{"formula": "0.25 ML O(fcc)/Ir(111)-(2×2)", "case": "surface Ir atom (bonded to 9 Ir, and to N of the adsorbate; 1.1 Å below the adsorbate-free surface's top heavy atom) beside reacted N2O (split into N2 (on Ir) and O (on Ir)), surface coverage 0.98 nm⁻²", "xc": "PBEsol ΔSCF on r²SCAN+rVV10 geometries", "remark": "other products may be lower", "iridium 4f7/2 electron binding energy below the Fermi level after calibration against a single experimental peak [eV]": 60.73, "XPS chemical shift of Ir 4f7/2 from the substrate component [eV]": -0.08}